DFT results

DD-r2SCAN gives the As_Si-Zn_Si complex in Si (ground-state structure at each charge state q) a V_rel (q = 0) of 3.9 Å^3, a min. slope of formation energy vs. (001) biaxial tensile strain across orientational variants of the defect, charge 0 of -61 meV/%, an upper bound over defect orientations of the formation energy change per unit tensile biaxial strain in the (001) plane, defect charge 0 of -16 meV/%, a rate of change of the formation energy with uniaxial-stress tensile strain along [110], q = 0, lowest value over orientations of -45 meV/% and a strain derivative of the defect formation energy for uniaxial stress along [110] (tensile strain positive), charge state 0, maximum over defect orientations of 19 meV/%.